Simulation summary

* NiAl (Pm-3m), Ca migration by the vacancy mechanism, on Al's site, paired with a vacancy of Al, rich limits set by the pure elements or spontaneous vacancies, ignoring other compounds: optB86b-vdW on r2SCAN geometries (remark: the same calculation in r2SCAN missed its lab check; diffusion in real samples may be far faster) Q with thermal equilibrium vacancies (Ni-rich limit) 2.32 eV, Q with thermal equilibrium vacancies (Al-rich limit) 3.38 eV
* hexagonal HfB2 (#191), vacancy-mediated silicon diffusion, on Hf's site, paired with a vacancy of Hf, rich limits set by the pure elements or spontaneous vacancies, ignoring other compounds: PBEsol on r2SCAN geometries (remark: the same calculation in r2SCAN missed its lab check; may not be converged with the cell's size; diffusion in real samples may be far faster) Q with thermal equilibrium vacancies (Hf-rich limit) 9.06 eV, Q with thermal equilibrium vacancies (B-rich limit) 5.83 eV
* hexagonal NbN (#187), vacancy-mediated lanthanum diffusion, on Nb's site, paired with a vacancy of Nb, rich limits set by the pure elements or spontaneous vacancies, ignoring other compounds: PBEsol on r2SCAN geometries (remark: the same calculation in r2SCAN missed its lab check; diffusion in real samples may be far faster) Q with thermal equilibrium vacancies (Nb-rich limit) 5.71 eV, Q with thermal equilibrium vacancies (N-rich limit) 3.05 eV
* hexagonal Ti3SiC2 (#194), vacancy-mediated iridium diffusion, on Si's site, paired with a vacancy of Si: r2SCAN (remark: this method missed its lab check; diffusion in real samples may be far faster) Q with thermal equilibrium vacancies (relative to bulk Si) 2.67 eV
* orthorhombic Ni2Si (#62), vacancy-mediated beryllium diffusion, on Ni's site, paired with a vacancy of Ni, axes b < a < c, rich limits set by the pure elements or spontaneous vacancies, ignoring other compounds: RPBE on r2SCAN geometries (remark: the same calculation in r2SCAN missed its lab check; diffusion in real samples may be far faster) Q with thermal equilibrium vacancies (Ni-rich limit) 1.99 eV, Q with thermal equilibrium vacancies (Si-rich limit) 1.22 eV
* orthorhombic Mo2C (#60), vacancy-mediated gallium diffusion, on Mo's site, paired with a vacancy of Mo, axes a < c < b, rich limits set by the pure elements or spontaneous vacancies, ignoring other compounds: PBEsol on r2SCAN geometries (remark: the same calculation in r2SCAN missed its lab check; diffusion in real samples may be far faster) Q with thermal equilibrium vacancies (Mo-rich limit) 5.48 eV, Q with thermal equilibrium vacancies (C-rich limit) 5.17 eV
* cubic RuTi (#221), vacancy-mediated zirconium diffusion, starting from Zr on Ru's site and a vacancy of Ru, whose lowest pair has Zr moved to Ti's site, rich limits set by the pure elements or spontaneous vacancies, ignoring other compounds: PBEsol on r2SCAN geometries (remark: the same calculation in r2SCAN missed its lab check; a structure wasn't relaxed in its final electronic state; may not be converged with the cell's size; an upper bound; diffusion in real samples may be far faster) Q with thermal equilibrium vacancies (Ru-rich limit) 6.68 eV, Q with thermal equilibrium vacancies (Ti-rich limit) 5.17 eV
* TaC (Fm-3m), Y migration by the vacancy mechanism, on Ta's site, paired with a vacancy of Ta, rich limits set by the pure elements or spontaneous vacancies, ignoring other compounds: optB86b-vdW on r2SCAN geometries (remark: the same calculation in r2SCAN missed its lab check; diffusion in real samples may be far faster) Q with thermal equilibrium vacancies (Ta-rich limit) 8.57 eV, Q with thermal equilibrium vacancies (C-rich limit) 7.98 eV